Simulation summary

| Compound | Theory | Energy from the start [eV] |
|---|---|---|
| Si: the Si(001) surface with 1 Ge, 4 O and 1 H added, and 1 Si removed, structure e1574b | r2SCAN | -5.79 |